First-principles data

single F atom on freestanding graphene with one O-substituted nanopore (six-carbon ring removed, all 6 rim C atoms replaced) / RPBE-D3(0) on r²SCAN+rVV10 geometries (remark: r2SCAN+rVV10 missed the one such barrier measured; an electronic state is unsure; partly strain, at r2SCAN+rVV10's lattice constant) / energy barrier for passing through the sheet from the landing site 1.44 eV / transition-state energy for permeation relative to the free atom -0.83 eV / saddle-point energy for passage through the sheet, referenced to ½ F2 0.15 eV / transition-state energy for passing through, relative to an adatom on the pristine sheet 0.71 eV
SnF4 in its bulk form (space group I4/mmm), etch reaction SnF4(s) + 2 HBr(g) → SnF2Br2(g) + 2 HF(g) / rev-vdW-DF2//r²SCAN+rVV10 (remark: only r2SCAN+rVV10 has a lab check's verdict) / overall reaction energy per atom removed 0.30 eV
alpha-alumina, Cl–Ca complex (Cl_O–Ca_Al), charge +2, spin 1, about C1 symmetry, nucleus: Al with 6 O at 1.78 to 2.24 Å, 2.24 Å from the atom with the most spin / PBEsol on HSE06 geometries / ²⁷Al CQ -7.67 MHz / net spin within the atom's Voronoi cell -0.002 electrons
diamond cubic silicon (space group Fd-3m), Ni–Se complex (Ni_i–Se_Si), charge +1, spin 1/2, about Cs symmetry, nucleus: Ni with 5 Si at 2.31 to 2.41 Å and 1 Se at 2.43 Å, part of the defect, 4.6 Å from the atom with the most spin / r²SCAN on HSE06 geometries (remark: transition-metal guests' couplings missed their lab check; probably depends on the cell's size) / Fermi contact term for ⁶¹Ni -173 MHz / b(⁶¹Ni) (A∥ = a_iso + 2b) 2.69 MHz
aqueous [Cu(C6H8N3O2)(H2O)4]⁺ ion, octahedral, doublet, ligand bound by 1 amine N and 1 ring N, protonated at ring N; ligand, in any protonation state: L-histidinate / B3LYP-D4/C-PCM with no outer waters / Cu-N(ring) coordination bond length 1.978 angstrom / Cu-N(amino) bond length 2.034 angstrom / distance from Cu to the nearest coordinated water oxygen 2.076 angstrom / d_max(Cu–OH2) 2.432 angstrom
GaEt3 adsorbed on Ge(100)-(2×1), with one OH and one H on each dimer, and every OH on the same side of the row, coverage 0.78 per nm², intact / r²SCAN+rVV10 (remark: at best metastable, as a reacted form is lower in r2SCAN+rVV10) / Bader charge on the adsorbate (net, positive for electron loss) -0.06 e / vacuum level shift upon adsorption 0.32 eV
indium gallium oxide (amorphous, 2 In per 1 Ga), O atom (neighbours Ga at 1.81 Å (which has 4 O), Ga at 2.00 Å (5 O), In at 2.19 Å (6 O)), defect-free, quenched sample 1, 1 eV broadening, energy scale calibrated to ZnO's measured peak / r²SCAN with half a core hole (remark: such values missed their lab check; a learned potential made the glass) / O K-edge absorption onset at a cross section of 0.25 Mb 532.32 eV / O K-edge XAS centroid (528–548 eV) 538.79 eV / O K-edge XAS peak position (1st of 2 peaks) 535.1 eV / O K-edge absorption peak energy (2nd of 2 peaks) 539.9 eV
the aqueous cleavage of the Sc-N bond of ScCl2(H2O)-NHSc(OH)2(H2O) (a cluster model of ScN) by OH⁻, 3 further explicit waters, etchant at 1 mol/L, hydrolysis / PBE0-D3(BJ)/SMD//B3LYP-D4 (remark: this method missed its lab check; the metal has fewer neighbors than in many solids, so may react far more easily than its film; the metal may hold too few waters; ωB97M-V's barriers on metals are below measured ones; forms with a further bridge, which can be much lower, were left out) / maximum Gibbs energy rise from the reactants or any minimum to a later transition state at 25 °C 55.8 kJ/mol / log10 of the Eyring rate constant per bond (s⁻¹) at 25 °C and 1 M etchant 3.0
amorphous Ga-Zn oxide (Ga:Zn = 2:1), O atom (bonded to 1 Ga and 2 Zn; 2.86 Å from the defect) at an O vacancy holding one H (charge +1; as H on metal; the missing O was bonded to 3 Ga; nearest metals Ga at 1.6 Å, Ga at 2.7 Å, Ga at 3.2 Å, Ga at 3.4 Å and Zn at 3.4 Å) / r2SCAN (remark: such values missed their lab check; a learned potential made the glass; the sign means little, as η is near 1) / ¹⁷O QCC (C_Q) 4.85 MHz / quadrupolar asymmetry parameter ηQ 0.96
gaseous Ca(OH)2, name: dihydroxocalcium / binary-encounter-Bethe (BEB) theory on G0W0 levels//ωB97X-D3(BJ) (remark: not checked against measurements) / electron impact energy at maximum σ_ion 76 eV
a-CaMgSi2O6, reaction Si-O + HF → Si-F + H-O of one molecule with one Si-O bond, at one 1.62 Å bond picked for a low transition state, with the attacked Si bonded to 4 O, and the leaving O to 1 Si and 2 Mg at angles of 110° and 120° to the bond / r²SCAN+rVV10 (remark: a learned potential made the glass; other bonds change too; the attacked bond doesn't fully break) / zero-point energy correction to the reaction energy (relative to the free gas and the empty glass) 0.12 eV
Al(111) (clean surface), ordered monolayer of the amine C6H7N (R-NH2 → RNH2*, R = phenyl), 4.15 molecules per nm², 2 per cell / optB88-vdW on rev-vdW-DF2 geometries (remark: this kind of calculation missed its lab check; such changes were mostly too negative; noisy by about 0.05 eV; a thicker slab binds a little more weakly; not every molecule is bonded to the surface) / work function difference (coated minus uncoated) -1.41 eV
V_O–NH complex near the o-HfO2(100)/a-SiO2 interface, 0.3 Å into the orthorhombic HfO2 from interface 1 / r2SCAN (remark: one site in one model; not checked against measurements) / binding energy (positive if bound) relative to a free NH radical, charge 0 before and after 6.38 eV / binding energy (positive if bound) relative to a free NH radical (Fermi level at mid-gap of orthorhombic HfO2) 5.37 eV / binding energy (positive if bound) relative to a free NH radical (Fermi level at the CBM of orthorhombic HfO2) 5.13 eV
gas-phase ligand exchange SiCl(CH3)3 + SiCl(CH3)3 → SiCl2(CH3)2 + Si(CH3)4 / ωB97X-D3(BJ) / entropy of the singlet transition state for step 1 of 2 relative to the separated reactants at 298 K and 1 bar -175.9 J/(mol K) / zero-point energy contribution to the transition-state enthalpy relative to the separated reactants (singlet pathway, step 1 of 2) 3.1 kJ/mol
titanium trialuminide (space group I4/mmm), He hopping between interstitial positions, in the slowest direction, along [001] / r²SCAN+rVV10 + harmonic transition-state theory on rescaled r²SCAN geometries and vibrations (remark: not checked against measurements; most of the impurity would be trapped at vacancies, so a measured diffusivity would be lower) / common logarithm of the diffusion constant in m² s⁻¹ at 100 °C -17.8 / common logarithm of the diffusion constant in m² s⁻¹ at 400 °C -12.1 / common logarithm of the diffusion constant in m² s⁻¹ at 800 °C -9.4 / diffusion activation energy Q (from the slope of the Arrhenius plot at 400 °C) 0.96 eV / common logarithm of the diffusion frequency factor D₀ in m²/s at 400 °C -4.9
loss of CO from adsorbed Ni(CO)4, giving Ni(CO)3* and CO*, on Si-terminated NiSi2(111) already carrying 2.6 N(CH3)2 per nm², 1.15 nm² cell / optB88-vdW//rev-vdW-DF2 (remark: the same calculation in rev-vdW-DF2 missed its lab check on clean surfaces' barriers) / saddle-point energy with respect to the gaseous reactant 0.31 eV
Ru(acac)2(CO)2 adsorbed on Al/Ru-terminated RuAl(110), acac: acetylacetonate / rev-vdW-DF2 (remark: this method missed its lab check on binding energies) / free energy of adsorption with harmonic vibrational contributions at 200 °C and 10 Pa -1.44 eV / free energy of adsorption with harmonic vibrational contributions at 300 °C and 10 Pa -1.06 eV / free energy of adsorption with harmonic vibrational contributions at 400 °C and 10 Pa -0.69 eV
amorphous InGaZnO4 with 6.9 OH per nm², band of the antisymmetric deformation of CH3 bonded to C (mixed with the scissor of CH2 bonded to C and N; 4 modes per cell) at the reacting site before the step O-H* + O-SiH2(NEt2)* → (O)2SiH2* + HNEt2 (earlier: SiH2(NEt2)2 binds at O-H and loses NEt2 as HNEt2), 1.2 nm² cell / PBEsol (remark: not checked against measurements; one small patch, and a learned potential made the glass; rough, from few k-points) / absolute IR intensity A per cell (E ∥ surface, both directions summed) 18 km/mol
clean Si0.5Ge0.5(100)-p(2×2) with asymmetric dimers after uptake of 6.5 HF/nm², 1.23 nm² cell / HSE06//r²SCAN+rVV10 (remark: a rebuilt layer, which a real surface needn't reach; one random arrangement of the alloy; r2SCAN+rVV10 missed its lab check on level shifts) / valence band maximum of the slab's upper half relative to vacuum -6.22 eV / E_CBM − E_vac for the slab's top half -4.21 eV
an extra Ru atom in amorphous Si4O5N2, charge 0, mean over cells / r2SCAN (remark: a learned potential made the glass; charge or spin leaves the guest in some cells) / Bader charge of Ru at the transition state of migration 0.47 e / elastic strain energy of the glass network at the migration transition state 1.66 eV
InP (110) surface, bare before adsorption, with 2.0 × 10¹⁴ O atoms/cm² adsorbed, removal of one surface atom as PO(g), 1.47 nm² cell / rev-vdW-DF2//r²SCAN+rVV10 (remark: not checked against measurements; a rebuilt layer, which a real surface needn't reach; an upper bound) / removal energy of the most easily removed site found, with surface species providing any ligands 4.58 eV
Al(N(CH3)2)(CH3)2* -> Al(CH3)2* + N(CH3)2* on D023-ZrAl3(110), Al terminated / rev-vdW-DF2 (remark: this method puts whole depositions too far uphill) / reaction energy for separately adsorbed reactants and products -0.07 eV
Mg/W co-doped rocksalt AlN with 25% Mg and 8.33% W on the cation sites, stress-free, one quasi-random Al32Mg12W4N48 cell / LDA (remark: not checked against measurements) / a-axis lattice parameter 4.109 angstrom
amorphous In-Ga-Zn oxide (In:Ga:Zn = 2:1:2), O atom (neighbours Zn at 1.88 Å (which has 3 O), In at 2.01 Å (4 O), In at 2.08 Å (6 O); 2.96 Å from the defect) at an O vacancy holding one H (charge +1; as H on metal; the missing O was bonded to 1 In, 1 Ga and 1 Zn; nearest metals Ga at 1.9 Å, Zn at 2.2 Å, Zn at 2.7 Å, In at 3.0 Å and Ga at 3.7 Å) / r²SCAN ΔSCF (remark: not checked against measurements; a learned potential made the glass; without the cell's charged background, about 0.2 eV higher per unit of positive charge) / core-electron binding energy shift ΔCEBE of O 1s from the O mean in the defect-free film -0.06 eV